First-principles data

AgAlSeS [I212121], n-type conduction
functional: r2SCAN + spin-orbit coupling
thermopower at 900 K for a doping level of 1e+18 cm⁻³: -441 μV K⁻¹
thermopower at 900 K for a doping level of 1e+19 cm⁻³: -249 μV K⁻¹
thermopower at 900 K for a doping level of 1e+20 cm⁻³: -94 μV K⁻¹

SrYCuSe2S [Cmcm], electrons
functional: HSE06 + spin-orbit coupling
thermopower at 900 K for a doping level of 1e+18 cm⁻³: -561 μV K⁻¹
thermopower at 900 K for a doping level of 1e+19 cm⁻³: -364 μV K⁻¹
thermopower at 900 K for a doping level of 1e+20 cm⁻³: -179 μV K⁻¹

LiBaP [P63/mmc], valence-band holes
functional: r2SCAN + spin-orbit coupling
thermopower at 900 K for a doping level of 1e+18 cm⁻³: 672 μV K⁻¹
thermopower at 900 K for a doping level of 1e+19 cm⁻³: 479 μV K⁻¹
thermopower at 900 K for a doping level of 1e+20 cm⁻³: 290 μV K⁻¹
thermopower at 900 K for a doping level of 1e+21 cm⁻³: 142 μV K⁻¹

Na2TiF6 (sodium hexafluorotitanate) [P321], n-type conduction
functional: HSE06 + spin-orbit coupling
remark: The electrons are so heavy that they may hop rather than move in bands, which the calculation assumes
thermopower at 900 K for a doping level of 1e+18 cm⁻³: -889 μV K⁻¹
thermopower at 900 K for a doping level of 1e+19 cm⁻³: -690 μV K⁻¹
thermopower at 900 K for a doping level of 1e+20 cm⁻³: -492 μV K⁻¹
thermopower at 900 K for a doping level of 1e+21 cm⁻³: -293 μV K⁻¹

rock-salt ScP [Fm-3m], holes
functional: r2SCAN + spin-orbit coupling
remark: The undoped crystal's own electrons and holes change the coefficient by 10 μV/K or more up to 10²¹ per cm³ at 300 K, up to 10²¹ at 600 K and up to 10²¹ at 900 K, and the second set's often at heavier doping and lower temperature too. Those values, of which some even have their sign reversed, hang on the overlap, and on giving electrons and holes the same relaxation time. r2SCAN can close a real gap. HSE06 gives these bands no gap
thermopower at 900 K for a doping level of 1e+18 cm⁻³: -11 μV K⁻¹
thermopower at 900 K for a doping level of 1e+19 cm⁻³: -11 μV K⁻¹
thermopower at 900 K for a doping level of 1e+20 cm⁻³: -10 μV K⁻¹
thermopower at 900 K for a doping level of 1e+21 cm⁻³: 1 μV K⁻¹

HfTi2Pd4As4 [Pm], n-type conduction
functional: HSE06 + spin-orbit coupling
thermopower at 900 K for a doping level of 1e+18 cm⁻³: 10 μV K⁻¹
thermopower at 900 K for a doping level of 1e+19 cm⁻³: 10 μV K⁻¹
thermopower at 900 K for a doping level of 1e+20 cm⁻³: 4 μV K⁻¹
thermopower at 900 K for a doping level of 1e+21 cm⁻³: -30 μV K⁻¹

Ag2HgSiO4 [Fmm2], holes
functional: HSE06 + spin-orbit coupling
thermopower at 900 K for a doping level of 1e+18 cm⁻³: 541 μV K⁻¹
thermopower at 900 K for a doping level of 1e+19 cm⁻³: 594 μV K⁻¹
thermopower at 900 K for a doping level of 1e+20 cm⁻³: 400 μV K⁻¹
thermopower at 900 K for a doping level of 1e+21 cm⁻³: 208 μV K⁻¹

CsBrF6 (cesium hexafluorobromate) [R-3], n-type conduction
functional: r2SCAN + spin-orbit coupling
remark: The electrons are so heavy that they may hop rather than move in bands, which the calculation assumes
thermopower at 900 K for a doping level of 1e+18 cm⁻³: -819 μV K⁻¹
thermopower at 900 K for a doping level of 1e+19 cm⁻³: -620 μV K⁻¹
thermopower at 900 K for a doping level of 1e+20 cm⁻³: -422 μV K⁻¹
thermopower at 900 K for a doping level of 1e+21 cm⁻³: -219 μV K⁻¹

vacancy-ordered double perovskite cesium tin(IV) iodide, valence-band holes
functional: HSE06 + spin-orbit coupling
thermopower at 900 K for a doping level of 1e+18 cm⁻³: -109 μV K⁻¹
thermopower at 900 K for a doping level of 1e+19 cm⁻³: 434 μV K⁻¹
thermopower at 900 K for a doping level of 1e+20 cm⁻³: 318 μV K⁻¹
thermopower at 900 K for a doping level of 1e+21 cm⁻³: 145 μV K⁻¹

BiIn3S6 [P21/m], holes
functional: HSE06 + spin-orbit coupling
thermopower at 900 K for a doping level of 1e+18 cm⁻³: 732 μV K⁻¹
thermopower at 900 K for a doping level of 1e+19 cm⁻³: 534 μV K⁻¹
thermopower at 900 K for a doping level of 1e+20 cm⁻³: 338 μV K⁻¹
thermopower at 900 K for a doping level of 1e+21 cm⁻³: 166 μV K⁻¹

Ba3CrN3 [P63/m], electrons
functional: HSE06 + spin-orbit coupling
thermopower at 900 K for a doping level of 1e+18 cm⁻³: -21 μV K⁻¹
thermopower at 900 K for a doping level of 1e+19 cm⁻³: -21 μV K⁻¹
thermopower at 900 K for a doping level of 1e+20 cm⁻³: -22 μV K⁻¹
thermopower at 900 K for a doping level of 1e+21 cm⁻³: -4 μV K⁻¹

Mg2ZnO3 [P-3m1], holes
functional: HSE06 + spin-orbit coupling
thermopower at 900 K for a doping level of 1e+18 cm⁻³: 874 μV K⁻¹
thermopower at 900 K for a doping level of 1e+19 cm⁻³: 676 μV K⁻¹
thermopower at 900 K for a doping level of 1e+20 cm⁻³: 479 μV K⁻¹
thermopower at 900 K for a doping level of 1e+21 cm⁻³: 288 μV K⁻¹

Li3NbO4 [P2/c], holes
functional: HSE06 + spin-orbit coupling
thermopower at 900 K for a doping level of 1e+18 cm⁻³: 861 μV K⁻¹
thermopower at 900 K for a doping level of 1e+19 cm⁻³: 663 μV K⁻¹
thermopower at 900 K for a doping level of 1e+20 cm⁻³: 465 μV K⁻¹
thermopower at 900 K for a doping level of 1e+21 cm⁻³: 271 μV K⁻¹

Ca4Hf4O11 [Pm], n-type conduction
functional: r2SCAN + spin-orbit coupling
remark: The undoped crystal's own electrons and holes change the coefficient by 10 μV/K or more up to 10¹⁸ per cm³ at 900 K, and the second set's often at heavier doping and lower temperature too. Those values hang on the gap, and on giving electrons and holes the same relaxation time. r2SCAN usually makes a gap too narrow. HSE06 gives these bands a gap of 1.52 eV
thermopower at 900 K for a doping level of 1e+18 cm⁻³: -458 μV K⁻¹
thermopower at 900 K for a doping level of 1e+19 cm⁻³: -474 μV K⁻¹
thermopower at 900 K for a doping level of 1e+20 cm⁻³: -285 μV K⁻¹
thermopower at 900 K for a doping level of 1e+21 cm⁻³: -127 μV K⁻¹

LiSi (lithium monosilicide) [I41/a], valence-band holes
functional: HSE06 + spin-orbit coupling
thermopower at 900 K for a doping level of 1e+18 cm⁻³: -30 μV K⁻¹
thermopower at 900 K for a doping level of 1e+19 cm⁻³: 38 μV K⁻¹
thermopower at 900 K for a doping level of 1e+20 cm⁻³: 221 μV K⁻¹
thermopower at 900 K for a doping level of 1e+21 cm⁻³: 106 μV K⁻¹

BaPdS2 [Cmcm], electrons
functional: r2SCAN + spin-orbit coupling
remark: The undoped crystal's own electrons and holes change the coefficient by 10 μV/K or more up to 10¹⁹ per cm³ at 600 K and up to 10²⁰ at 900 K, and the second set's often at heavier doping and lower temperature too. Those values hang on the gap, and on giving electrons and holes the same relaxation time. r2SCAN usually makes a gap too narrow. HSE06 gives these bands a gap of 1.19 eV
thermopower at 900 K for a doping level of 1e+18 cm⁻³: -118 μV K⁻¹
thermopower at 900 K for a doping level of 1e+19 cm⁻³: -148 μV K⁻¹
thermopower at 900 K for a doping level of 1e+20 cm⁻³: -249 μV K⁻¹
thermopower at 900 K for a doping level of 1e+21 cm⁻³: -139 μV K⁻¹